r²SCAN on r²SCAN+rVV10 geometries gives a surface Al atom (bonded to 3 Al, and to O, C and W of the adsorbate; 0.9 Å above the adsorbate-free surface's top heavy atom) beside reacted W(CO)6 (split into C6O5W (on Al) and O (on Al)) on adsorbate-free Al (111) facet (θ = 0.91 nm⁻²) (remark: other products may be lower) a Bader charge on Al in the ground state of 1.64 e and a QTAIM charge of Al in the presence of the core hole, including the hole's charge of 0.96 e.